Simulation summary

PBE+D3(BJ) gives trigonal NbAsBr in P3m1, No. 156 (fixed NbPBr cell) an electronic density of states near the Fermi level (within about 0.2 eV) of 0.667 states/eV per atom. GGA-PBEsol predicts that tetragonal KLaTi2O6 in I-42m, No. 121 (uniaxial [001] strain of -1%) has a total energy per atom referenced to zero strain of 1.062 meV atom⁻¹ and an applied uniaxial stress (σ > 0 for tension) of -2.748 GPa. GGA-PBEsol predicts that orthorhombic PbAl2ZrO6 in Imm2, No. 44 (-3% biaxial strain parallel to (010)) has a unit-cell parameter a of 5.210 angstrom, a cell length b of 7.692 angstrom, a cell parameter along the c axis of 5.106 angstrom, a calculated density of 7.276 g/cm3, a ⟨d_NN⟩ of 1.945 angstrom and a minimum distance from Pb to its nearest neighbors of 2.300 angstrom. PW91 predicts that hexagonal carbon dioxide in P6222, No. 180 has a relative energy vs. the P41212 polymorph of 249.8 meV atom⁻¹.